Calculated properties

Formula, Space group, Case, Method, Result
Co2Pd2Ni5, -, "(100) film, about 10 Å thick (on the ordered crystal's own axes), with Pt for the outermost Co", BEEF-vdW, theoretical bandgap energy 0.00 eV
HfPtGa, P-62c, "Sn substitutional on Ga (SnGa), sublattice concentration 1/12", GGA-PBEsol, DOS near EF (about ±0.4 eV) 0.332 states/eV per atom
Y2H2ClI3, P3m1, "Br substitutional on Cl (BrCl), sublattice concentration 1/4", HSE03, theoretical widest band gap in the vicinity of the Fermi level 3.695 eV; theoretical E_LUMO − E_HOMO 3.695 eV
Ti4InN, P21/m, "Pb substitutional on In (PbIn), sublattice concentration 1/4", PET-OMat-S (machine-learned potential), substitutional energy 0.55 eV